Compound & Symmetry & Method & DOS at the Fermi level [per eV per atom] \\
\hline
Al2 Cu5 Mg1 & #123 & DFT (r2SCAN) & 0.24 \\
Li1 Mn3 S4 Se2 & #164 & r²SCAN+rVV10 & 0.33 \\